Formula  Symmetry  Case  Functional  Result
PbGeSSe  Pmn21  (100) surface, 8.1 Å film  GGA-PBEsol  E_surf 0.28 J/m²
Zn4SSe2Te  P3m1  (11-20) slab, 10.0 Å thick layer  WC  calculated smallest valence-to-conduction band gap at the same k-point 1.649 eV